Simulation summary

rhombohedral MgSeO (#146)
functional: MACE-MPA-0 (machine-learned potential)
E_form: -1.4 eV/atom

rhombohedral Cd3Hg2Te5 (#160), pressure: 1.5 GPa
functional: DFT (PBE)
relative volume change: -3.839 %

cubic SrHfO3 (#221), pressure: 20 GPa
functional: r2SCAN meta-GGA
density ρ: 8.258 g/cc
observed: SrHfO3 (orthorhombic perovskite, Pnma) at ambient pressure: density = 7.6 g/cm³

m-ZrO2
functional: rigid-ion Morse (force field)
shear modulus (VRH average): 121.3 GPa
isotropic Young's modulus in the Voigt–Reuss–Hill (VRH) scheme: 301.6 GPa
VRH Poisson's ratio: 0.243
longitudinal acoustic velocity (polycrystalline average): 7.865 km s⁻¹
speed of sound (shear waves, polycrystal): 4.580 km s⁻¹
Debye temperature from elastic constants: 664.5 K
observed: shear modulus = 97 GPa (baddeleyite), Young's modulus = 245 GPa (monoclinic), Poisson's ratio = 0.3 (monoclinic, ceramic); ZrO2 (phase not stated): longitudinal speed of sound = 7020 m/s (ceramic, sample density 5.70 g/cm3), transverse speed of sound = 3.66 km/s (ceramic, sample density 5.70 g/cm3)

monoclinic Sc2In2AlN5 (#12), uniaxial [010] strain of -0.75%
functional: DFT (PBE)
calculated band gap: 1.5 eV

hexagonal Au2AgInSn (#187)
functional: MACE-MPA-0 (machine-learned potential)
shear modulus (VRH average): 7.29 GPa
isotropic Young's modulus in the Voigt–Reuss–Hill (VRH) scheme: 21.07 GPa
elastic constant C11: 64.90 GPa
elastic constant C12: 62.42 GPa
elastic constant C13: 54.77 GPa
elastic constant C33: 104.6 GPa

tetragonal PNbS4 (#82), +1% equibiaxial strain in (001)
functional: DFT (PBEsol)
remark: without LO-TO splitting
highest phonon wavenumber at q = 0 (without LO–TO splitting): 436 cm^-1

trigonal K3Sb2Cl9 (#150)
functional: DFT (PBEsol)
remark: without LO-TO splitting
highest phonon wavenumber at q = 0 (without LO–TO splitting): 296 cm^-1

cubic CsTlF3 (#225), -1% equibiaxial strain in (001)
functional: HSE06@PBE
calculated band gap: 2.6 eV

WMoN2 (Pmm2), -1.5% uniaxial strain along [001], other dimensions held
functional: DFT (PBE)
mean nearest-neighbor separation: 2.170 angstrom
minimum distance from W to its nearest neighbors: 2.150 angstrom
d_max from W to its first coordination shell: 2.193 angstrom

tetragonal NaLaZr2O6 (#123)
functional: SevenNet-0 (machine-learned potential)
remark: without LO-TO splitting
highest phonon wavenumber at q = 0 (without LO–TO splitting): 751 cm^-1

YFe6Ga6 (Immm)
functional: DFT (PBE)
a-axis length: 5.028 angstrom
cell parameter along the b axis: 8.510 angstrom
c lattice constant: 8.657 angstrom